First-principles data

HSE06 gives Cs$_2$KOsO$_6$ (Fmm2, No. 42) a calculated least direct gap of 2.89 eV and a density of 5.15 g/cm³. r²SCAN+rVV10 predicts that Cu2SiTe3 (Imm2) has an energy of formation of -0.1 eV/atom.